Simulation summary

Formula & Case & Functional & Remark & Interfacial Zr–O contact density (Zr in the film, O in the electrode) [per nm²] & Shortest distance from a film zirconium atom to an electrode oxygen atom [Å] & Average Zr–O contact length (Zr in the film, O in the electrode) [Å] & Interfacial Hf–Ir contact density (Hf in the film, Ir in the electrode) [per nm²] & Shortest distance from a film hafnium atom to an electrode iridium atom [Å] & Average Hf–Ir contact length (Hf in the film, Ir in the electrode) [Å] \\
\hline
a shorted capacitor of monoclinic (P21/c) Hf0.5Zr0.5O2 (001) between O-ended IrO2(100) electrodes & 8 cation planes thick, ordered alloy, clamped to the polar phase's lattice, twofold axis a along the polar phase's long axis, rutile IrO2 strained to fit the film, abrupt single-domain model, at the narrower of its two interfaces & r2SCAN+rVV10 & not checked against measurements; the film reconstructed here & 5.0 & 2.10 & 2.40 & 7.6 & 2.75 & 3.31 \\